Formula	System	Functional	Remark	Maximum cross-section σ<sub>max</sub> of the 1st of 2 O K-edge absorption peaks [Mb]	Maximum cross-section σ<sub>max</sub> of O K-edge absorption peak 2 of 2 [Mb]
low-density amorphous structure of InGaZnO<sub>4</sub> at 5.53 grams per cubic centimetre	O atom (neighbours Ga at 1.88 Å (which has 4 O), Ga at 1.95 Å (4 O), Zn at 2.06 Å (4 O), Zn at 2.23 Å (5 O)), quenched, defect-free, sample ID 2, 1 eV broadening applied, energy calibrant: measured ZnO peak	r2SCAN with a full core hole	not checked against measurements; a learned potential made the glass	1.70	0.78